First-principles data

Al3GaBP5 [Cm]
functional: WC
remark: doubtful: it includes the strain energy of another functional's geometry
heat of formation: -0.43 eV atom⁻¹

BaAg2GeSe3S [Cm]
functional: r2SCAN meta-GGA
heat of formation: -0.87 eV atom⁻¹

SrMgNiGa [R3m]
functional: DFT (PBEsol)
heat of formation: -0.23 eV atom⁻¹

AuCu3-type YbIn3
functional: r²SCAN+SOC
heat of formation: -0.49 eV atom⁻¹